We ran DFT (r2SCAN) on RuCo2Ni2Al5 (Amm2) and found that its DOS near EF (about ±0.2 eV) is 0.314 states/eV per atom, its electron spin polarization in an energy window around EF is 24.80 % and its largest on-site spin moment is 0.831 μ_B.
We ran DFT (r2SCAN) on a (100)-oriented Ru2Rh3Pt4 surface (C2/m) (10.9 Å thick layer) and found that its DOS near EF (about ±0.2 eV) is 1.414 states/eV per atom.